Computed values

Task: estimate the SevenNet-l3i5 (machine-learned potential) result for Ba2SnTiO6 (P4mm).
Answer: mean atomic volume 14.1 Å³ per atom

Task: estimate the PET-OMat-S (machine-learned potential) result for hexagonal Fe7Ru (No. 187) (at 8 GPa).
Answer: mean atomic volume 10.4 Å³ per atom